DFT results

r2SCAN+U run on CaCoSi4O10 (space group Ccce) finished: site moments (Co) = 2.56 μB